Er5Si3 contact to Si(111), with interfacial Pd; r²SCAN; specific interface energy γi: 0.13 J/m^2
film of AgMg(110) on ScN(001); r²SCAN+rVV10 with HSE06 band edges; electron injection barrier: -0.37 eV